Calculated properties

DFT (r2SCAN) predicts that the (101) MnAl surface [Pmma] (terminated by Al over Mn and Al) has an isotropic part of the surface stress tensor (positive for tension) of 1.0 N/m.